DFT results

Crystal & System & Method & Remark & Result \\
\hline
pristine Ru(0001) & C atom (bonded to H and 2 C; one of 3 alike) of intact adsorbed benzene, coverage 0.99 per nm² & r2SCAN on r2SCAN+rVV10 geometries & - & ground-state Bader charge of C -0.16 e; net Bader charge of the core-ionized carbon atom, core-hole charge included -1.21 e; screening electrons gained by the adsorbate with the core hole (Bader count, which overstates charge transfer) 0.85 \\
SiO$_{2}$(101) (α-cristobalite, 4.9 Si–CH$_{3}$ nm⁻²) & surface C atom (bonded to 3 H and Si; level with the surface's top heavy atom; one of 4 alike) & r2SCAN on r2SCAN+rVV10 geometries & - & ground-state Bader charge of C -0.76 e; net Bader charge of the core-ionized carbon atom, core-hole charge included -1.42 e \\
clean (100) surface of silicon with p(2×2) ordering of buckled dimers & C atom (bonded to O and Cr; one of 5 alike) of intact adsorbed Cr(CO)6, coverage 0.85 per nm² & r2SCAN on r2SCAN+rVV10 geometries & less sure, as electrons probably drifted into a level that the hole pulls down & net Bader charge of the core-ionized carbon atom, core-hole charge included 0.36 e; screening electrons gained by the adsorbate with the core hole (Bader count, which overstates charge transfer) 0.26 \\
4H-silicon carbide & O dopant on a C site complexed with C on the Si site, 4H polytype, charge +2, on the Si site with 4 C at 1.88 to 1.89 Å and the C site with 4 Si at 1.88 to 1.90 Å & DFT-r2SCAN & - & average Bader charge of 2 C atoms 4.0 Å from the defect center -2.73 e \\